First-principles data

At the r²SCAN level, MnFeNi₂B₃ (No. 62) shows a B_0 of 232 GPa.
At the r2SCAN+rVV10 level, CsSnCl₃ (No. 33) shows a shear modulus of elasticity of 3 GPa and a Young modulus of 10 GPa.